Computed values

Formula  Case  Method  Remark  Result
Si vacancy near the interface of coherently strained Si<sub>0.5</sub>Ge<sub>0.5</sub> on a Si(001) substrate  2.0 Å into the Si from interface 1, at a site bonded to 4 Si  r²SCAN  one site in one model; a nearby site is lower; a lower state of another sort isn't counted; the same calculation in HSE06 missed its lab check  energy of the 0/-1 transition level relative to the valence-band edge of Si<sub>0.5</sub>Ge<sub>0.5</sub> 0.08 eV; energy of the -1/-2 transition level relative to the valence-band edge of Si<sub>0.5</sub>Ge<sub>0.5</sub> 0.13 eV
vacancy on the Si site near the interface of HfO<sub>2</sub>/SiO<sub>2</sub> on Si<sub>0.5</sub>Ge<sub>0.5</sub>(001) pseudomorphic to Si  7.4 Å into the Si0.5Ge0.5 from interface 1, the upper (001) face of Si0.5Ge0.5 against SiO2, at a site bonded to 4 Si  HISS  one site in one model; the defect moves or rebonds away from this site; its rebonding leaves an atom further out short of a bond; not converged with the cell's size; the same calculation in HSE06 missed its lab check  energy of the +1/-2 transition level relative to the valence-band edge of Si<sub>0.5</sub>Ge<sub>0.5</sub> 0.41 eV
O vacancy near the interface of SiO<sub>2</sub> on relaxed Si<sub>0.5</sub>Ge<sub>0.5</sub>(001)  3.1 Å into the amorphous SiO2 from interface 1, at a site bonded to 2 Si  TASK  one site in one model; one charge is only metastable; not converged with the cell's size; the same calculation in HSE06 missed its lab check  energy of the +2/+1 transition level relative to the valence-band edge of Si<sub>0.5</sub>Ge<sub>0.5</sub> -0.99 eV; energy of the +2/0 transition level relative to the valence-band edge of Si<sub>0.5</sub>Ge<sub>0.5</sub> -1.92 eV